1. RhZnGa (Pmmm): r2SCAN states at the Fermi level 0.27 per eV per atom